1. Si0.5Ge0.5(100)-(2×1), with one H on each dimer atom, Cl atom (in Cl3Ge; bonded to Ge; one of 3 alike) of reacted GeCl4 (split into Cl3Ge (on Ge) and Cl (on Si)), coverage 0.82 per nm²: PBEsol ΔSCF on r²SCAN+rVV10 geometries (remark: its lab check passed, but had no case like this; one random arrangement of the alloy; other products may be lower) Cl 2p3/2 binding energy (referenced to the vacuum level of the adsorbate-free surface, calibrated to one measured line) 203.57 eV
2. pristine α-Al2O3(0001), Cl atom (in Cl3Ge; bonded to Ge; one of 2 alike) of reacted GeCl4 (split into Cl3Ge (on Al and O) and Cl (on Al)), surface coverage 0.73 nm⁻²: HSE06 ΔSCF on r²SCAN+rVV10 geometries (remark: its lab check passed, but had no case like this; other products may be lower) Cl 2p3/2 binding energy (referenced to the vacuum level of the adsorbate-free surface, calibrated to one measured line) 205.05 eV
3. (10-10)-oriented GaN whose outermost Ga atoms each carry one NH2 and whose outermost N atoms each carry one H, Cl atom (in ClMoO2; bonded to Mo) of the adsorbed product of the step N-H* + MoO2Cl2 → N-MoO2Cl* + HCl, surface coverage 1.01 nm⁻²: HSE06 ΔSCF on r²SCAN+rVV10 geometries (remark: its lab check passed, but had no case like this; the product may have lower forms) Cl 2p3/2 binding energy (referenced to the vacuum level of the adsorbate-free surface, calibrated to one measured line) 202.57 eV
4. (101) surface of α-cristobalite SiO2 with a single-silanol density of 4.9 nm⁻², Cl atom (in Cl3H2HfO3Ti; bonded to Ti; accepting an H bond from O; one of 3 alike) of the adsorbed product of the step Hf-O-H* + TiCl4 → Hf-O-TiCl3* + HCl (earlier: HfCl4 binds at O-H and loses Cl as HCl, then H2O replaces the grafted group's Cl with OH, releasing HCl (three times)), surface coverage 0.61 nm⁻²: PBEsol ΔSCF on r²SCAN+rVV10 geometries (remark: its lab check passed, but had no case like this; the product may have lower forms) Cl 2p3/2 binding energy (referenced to the vacuum level of the adsorbate-free surface, calibrated to one measured line) 204.47 eV